* La2 O6 Rh1 Sc1 (P21/c), electron transport: r2SCAN + SOC S (600 K, doping 1e+18 cm⁻³) -745 μV K⁻¹, S (600 K, doping 1e+19 cm⁻³) -547 μV K⁻¹, S (600 K, doping 1e+20 cm⁻³) -350 μV K⁻¹, S (600 K, doping 1e+21 cm⁻³) -163 μV K⁻¹
* TiSi2O6 (C2/c), electrons: r2SCAN + SOC (remark: The electrons are so heavy that they may hop rather than move in bands, which the calculation assumes) S (600 K, doping 1e+18 cm⁻³) -825 μV K⁻¹, S (600 K, doping 1e+19 cm⁻³) -626 μV K⁻¹, S (600 K, doping 1e+20 cm⁻³) -428 μV K⁻¹, S (600 K, doping 1e+21 cm⁻³) -228 μV K⁻¹